{"compound": "Po4RbSb2", "space_group": "P-1", "system": "vacancy on the Rb sublattice", "method": "HSE06", "acceptor ionization energy (0/1-) [eV]": 0.00, "(0/1-) level's depth below the conduction band minimum [eV]": 0.51}
{"compound": "wurtzite GaN", "system": "Li atom occupying a Ga lattice site paired with a Si atom occupying a Ga lattice site", "method": "r2SCAN", "Eb (energy released on pairing) for Li_Ga[0] + Si_Ga[1+] → (Li_Ga-Si_Ga)[1+] [eV]": 0.39, "Eb (energy released on pairing) for Li_Ga[1-] + Si_Ga[1+] → (Li_Ga-Si_Ga)[0] [eV]": 0.71, "Eb (energy released on pairing) for Li_Ga[2-] + Si_Ga[1+] → (Li_Ga-Si_Ga)[1-] [eV]": 1.08}
{"compound": "AgLa2Mg4Pt", "space_group": "Amm2", "system": "(100) surface plane, terminated by LaAg over Mg", "method": "r2SCAN", "WF [eV]": 3.0}
{"compound": "Ca13Al14", "space_group": "C2/m", "system": "(110) surface, ending in CaAl2 over Ca", "method": "r2SCAN", "WF [eV]": 3.2}
{"compound": "BiRhO3", "space_group": "Pnma", "system": "Bi vacancy", "method": "r²SCAN with HSE06 band edges", "remark": "further charges may be stable", "number of unpaired electrons in the -2 charge state": 1, "number of unpaired electrons in the -3 charge state": 0.00}
{"compound": "Y0.25Bi0.75VO4", "space_group": "I41/amd", "system": "configurationally random alloy", "method": "HSE06", "energy gap to the conduction band edge at the Γ point [eV]": 4.20, "conduction band edge near k = (0, 0, 0.19) relative to the VBM [eV]": 4.28}
{"compound": "AsZn", "space_group": "Pbca", "system": "(100) surface plane, terminated by As over Zn", "method": "r2SCAN", "outward relaxation of surface As atoms relative to the slab center [Å]": 0.27}
{"compound": "CCdN2", "space_group": "R-3m", "system": "Ag atom occupying a Cd lattice site", "method": "r²SCAN with HSE06 band edges", "remark": "further charges may be stable", "acceptor ionization energy (0/1-) [eV]": 1.34, "(0/1-) level's depth below the conduction band minimum [eV]": 2.29}